Calculated properties

Crystal, Space group, Theory, Bulk elastic modulus [GPa], measured
fcc copper, -, PBEsol, 160, bulk modulus 140 GPa (fcc)
HfZrNb2Si8, "Imm2, no. 44", MACE-MPA-0 (machine-learned potential), 158, -
KCNTe, "Pbcm, no. 57", vdW-DF, 14, -
SnSi9, I-4, PBEsol, 86, -
Sc3In2N5, Immm, PBEsol, 199, -
Ga6NP5, "C222, no. 21", SevenNet-0 (machine-learned potential), 72, -
Cs2ClBr, Fm-3m, PBEsol, 17, -
TiSn2SiO8, C2/m, MACE-MPA-0 (machine-learned potential), 202, -